Computed values

- F/AlN(0001) at θ = 0.75 F per surface Al, surface F atom (bonded to Al; 0.1 Å below the adsorbate-free surface's top heavy atom; one of 6 alike) beside intact adsorbed acetylacetone (enol), surface concentration Γ = 1.00 nm⁻²: PBEsol ΔSCF on r²SCAN+rVV10 geometries (remark: its lab check passed, but had no case like this; the slab has an unscreened polarization field; the slab's own field lowers the top's lines by roughly 0.55 eV against the substrate's; a bond of the surface opens) core-level F 1s binding energy (from the vacuum level of the adsorbate-free surface, calibrated to one measured line) 690.29 eV
- gas-phase abstraction MoH2(EtCp)2 + H → MoH2(cyclo[C(CHCH3)CHCHCHCH])(EtCp) + H2: transition-state theory with Eckart tunneling on r²SCAN-D4//ωB97X-D3(BJ) (remark: not checked against measurements) log10 of the rate constant in cm³ molecule⁻¹ s⁻¹ (100 °C, high-pressure limit) -10.6, log10 of the rate constant in cm³ molecule⁻¹ s⁻¹ (200 °C, high-pressure limit) -10.6, log10 of the rate constant in cm³ molecule⁻¹ s⁻¹ (300 °C, high-pressure limit) -10.6, log10 of the rate constant in cm³ molecule⁻¹ s⁻¹ (400 °C, high-pressure limit) -10.5
- otherwise clean Si(001)-2×1, with its top layer of Ge, reaction BCl* → B* + Cl* (decomposition of an adsorbed fragment; the group's Cl moves to a surface Ge atom that is two bonds from its site) bridging the two atoms of one dimer (Ge and Ge), 2.36 nm² cell: RPBE//r²SCAN+rVV10 (remark: r2SCAN+rVV10 missed its lab check on barriers; a state with two lone dangling bonds may have a lower, spin-polarized form; the reference surface isn't in its lowest form) activation barrier 1.49 eV, reverse barrier 0.48 eV
- gaseous MgCl(NHtBu), name: (tert-butylamido)chloromagnesium: binary-encounter-Bethe (BEB) theory on G0W0 levels//ωB97X-D3(BJ) (remark: not checked against measurements) electron energy at the peak of the ionization cross section 70 eV
- diamond cubic silicon in Fd-3m, No. 227, Co(i) center, charge 0, spin 1/2, about D3d symmetry, nucleus: Si with 4 Si at 2.36 to 2.37 Å, 3.52 Å from the atom with the most spin, mean of 2 alike: DD-PBE0 on HSE06 geometries (remark: not HSE06's ground state; the isotropic part lacks core polarization) isotropic ²⁹Si hyperfine coupling a -9.62 MHz, axial ²⁹Si hyperfine coupling b (A∥ = a + 2b) -0.48 MHz
- ZnTe (space group F-43m) doped with 2.8×10²⁰ cm⁻³ I occupying 1.56% of the Te sublattice, without spin-orbit coupling, r2SCAN+rVV10 cell size and shape kept as before doping, periodically spaced neutral dopants: TASK on r²SCAN geometries (remark: the same calculation in HSE06 missed its lab check) rise of the absorption edge (undoped host with as many electrons in rigid bands) 0.432 eV, optical effective mass (undoped host with as many electrons in rigid bands) 0.251 m_e, unscreened plasma energy (undoped host with as many electrons in rigid bands) 1.24 eV
- amorphous In2O3 (a-In2O3), O atom (bonded to 4 In; 3.73 Å from the defect) at an O vacancy holding one H (charge -1; as H on metal; the missing O was bonded to 3 In; nearest metals In at 1.7 Å, In at 1.9 Å, In at 2.2 Å, In at 3.3 Å and In at 3.7 Å): HSE06 on r²SCAN geometries (remark: such values missed their lab check; a learned potential made the glass; the structure isn't a minimum in HSE06; it may ionize in a larger cell; metals trap two of the electrons, and in HSE06 such forms are almost never as stable as charge +1) quadrupole coupling C_Q of ¹⁷O -1.48 MHz
- In vacancy near the interface of In0.5Ga0.5As strained in-plane to the InP(001) lattice, depth in InP = 0.8 Å relative to interface 1, first-shell neighbours 2×As, 2×P: hybrid DFT (HSE06) (remark: one site in one model; a broken-symmetry spin state; this method missed its lab check) effective correlation energy U (charge -2) 0.40 eV
- amorphous ternary oxide containing gallium and zinc in a mole ratio of 5 to 1, H atom (neighbours Ga at 1.61 Å (which has 3 O), Zn at 1.73 Å (3 O); nearest O at 2.39 and 2.66 Å) at an O vacancy holding two H (charge 0; as two H on metals; the missing O was bonded to 2 Ga and 1 Zn; nearest metals Ga at 1.7 Å, Ga at 1.9 Å, Zn at 2.0 Å, Ga at 3.0 Å and Ga at 3.2 Å): LAK on r²SCAN geometries (remark: such values missed their lab check, which had only other elements; a learned potential made the glass) quadrupole coupling C_Q of ²H 0.103 MHz, field-gradient asymmetry η 0.04
- bimolecular gas-phase exchange TaHF4 + SiH4 → TaH2F3 + SiH3F: transition-state theory with Eckart tunneling on PW6B95-D3(BJ)//ωB97X-D3(BJ) (remark: not checked against measurements) log10 of the rate constant in cm³ molecule⁻¹ s⁻¹ (100 °C, high-pressure limit) -24.4, log10 of the rate constant in cm³ molecule⁻¹ s⁻¹ (200 °C, high-pressure limit) -22.1, log10 of the rate constant in cm³ molecule⁻¹ s⁻¹ (300 °C, high-pressure limit) -20.5, log10 of the rate constant in cm³ molecule⁻¹ s⁻¹ (400 °C, high-pressure limit) -19.4
- hydroxylated (-111) surface of monoclinic ZrO2 with 4.5 bridging OH groups per nm², C atom (bonded to H, 2 C and Co; one of 5 alike) of intact adsorbed CoCp(CO)2, surface concentration Γ = 0.75 nm⁻²: r²SCAN on r²SCAN+rVV10 geometries Bader charge of C (ground state) -0.15 e, Bader charge of C (with the core hole, counting its charge) -1.22 e, adsorbate's gain of Bader electrons with the core hole (which overstates the charge transfer) 0.09, range of the initial-state C 1s shifts over the like atoms (highest less lowest) 0.49 eV
- 5-fold site on the CrF3(01-12) surface, reaction Cr(acac)* + F* + Sn(acac)2(g) → Cr(acac)2* + SnF(acac)(g) at a top Cr atom (originally bonded to 5 F), A = 1.27 nm² per surface cell: r²SCAN+rVV10 (remark: not checked against measurements; a state may be metastable; crowded by its periodic images) reaction energy of the ligand's uptake -0.74 eV